When NaMgPdH6 (#216) is calculated with r2SCAN, the magnetic moment per atom is 0.0 μ_B/atom. When K2La2MnO5 (#160) is calculated with r2SCAN, the magnetic moment per atom is 0.0 μ_B/atom. When WRe2O6 (#60) is calculated with r2SCAN, the magnetic moment per atom is 0.0 μ_B/atom. We ran r2SCAN on LiGaSi2O6 (#41) and found that its magnetic moment per atom is 0.0 μ_B/atom. When wolframite-type NiMoO4 (P2/c) is calculated with r2SCAN+U, the magnetic moment per atom is 0.0 μ_B/atom. When Lu2NiSi3 (#20) is calculated with r2SCAN, the magnetic moment per atom is 0.0 μ_B/atom. We ran PBEsol on Y2Mn2NiSi3 (#129) (remark: the magnetic order is undecided) and found that its magnetic moment per atom is 0.0 μ_B/atom. We ran r2SCAN on Zn2NF (#141) and found that its magnetic moment per atom is 0.0 μ_B/atom.